First-principles data

With r2SCAN meta-GGA, we obtain for ordered Zr₀.₅Ti₀.₅O₂ (P2/c) ((010) in-plane biaxial strain of -1%) a cell parameter a of 4.858 Å, a cell length b of 5.250 Å, a lattice parameter c of 5.002 Å, a crystal density of 5.331 g/cm³, a mean NN distance of 1.920 Å and a shortest O–X distance (X in the first shell) of 1.846 Å. In experiments on unstrained Zr0.5Ti0.5O2 (orthorhombic, Pbcn), the density is 5.15 g/cm³ (theoretical density from unit cell). Calculations on Zr₅Au₃ (P4/mmm) with DFT (PBEsol) yield a bulk modulus of 136 GPa.